Compound	Symmetry	Functional	Remark	E_form [eV atom⁻¹]
LiAlSn2O6	Pmm2	SCAN	doubtful: it includes the strain energy of another functional's geometry	-1.99
YAlN2	R-3m	GGA-PBE	-	-1.26